Crystal & Space group & System & Theory & Remark & Result \\
\hline
Cu$_{2}$MgGeTe$_{4}$ & I$\bar{4}$2m & - & MACE-MPA-0 (machine-learned potential) & without LO-TO splitting & top zone-centre optical mode 230 cm^-1 \\
InGaB2As4 & Amm2 & - & r2SCAN & - & E$_{form}$ 0.02 eV atom⁻¹ \\
ordered Sn$_{0.25}$Ge$_{0.75}$Se$_{0.25}$Te$_{0.75}$ & Pm & -1.5% biaxial strain parallel to (001) & r2SCAN+rVV10+SOC & - & ΔE vs. the undeformed cell 3.109 meV atom⁻¹; average in-plane stress (tensile positive) -1.200 GPa \\
Cd3Hg2Te5 & R3m & - & PBEsol0 & - & calculated minimum direct energy gap 1.109 eV \\
Ca6S5Se & C2/m & - & r2SCAN & without LO-TO splitting & top zone-centre optical mode 276 cm^-1 \\
AgRhS$_{2}$ (silver rhodium sulfide) & R3m & - & PBEsol & - & E$_{form}$ -0.36 eV atom⁻¹ \\
CdNa$_{2}$STe & P3m1 & +2.25% [1$\bar{1}$00]/[0001] shear strain & DD-r2SCANH & - & calculated minimum direct energy gap 2.811 eV \\
Ni2Cu3Al2 & C2/m & - & PBEsol & - & v$_{t}$ (polycrystal) 2.910 km/s; Debye temperature from elastic constants 428.9 K \\
Cd$_{3}$CaF$_{4}$Cl$_{4}$ & Pm & - & rVV10 & - & electron effective mass 0.41 m_0 \\
MgInSc2Ni & Cmcm & - & r2SCAN+rVV10 & - & V/N 19.5 Å³ per atom \\
Pd7Sn & Fm-3m & - & LDA & - & near-Fermi-level density of states (DOS, window half-width ≈ 0.2 eV) 1.178 states/eV per atom \\
CaScNi$_{2}$Ga$_{2}$ intermetallic & P$\bar{3}$m1 & - & HSE06 & - & calculated electronic band gap 0.00 eV \\
Rb2CdF2Br2 & I4/mmm & - & WC & - & V/N 25.1 Å³ per atom \\
HfSc$_{3}$Ga$_{4}$Sb$_{4}$ (hafnium scandium gallium antimonide) & I4mm & cell parameters taken from HfTi$_{3}$Ga$_{4}$Sb$_{4}$ & r2SCAN+rVV10 & - & calculated electronic band gap 0.00 eV \\
Ti$_{2}$VMoN$_{4}$ (titanium vanadium molybdenum nitride) & P$\bar{6}$m2 & - & r2SCAN & - & room-temperature resistivity 54.9 μΩ cm \\
ordered Mg$_{0.75}$Cd$_{0.25}$S & Cmmm & - & PET-OMat-S (machine-learned potential) & - & E$_{form}$ -1.18 eV atom⁻¹ \\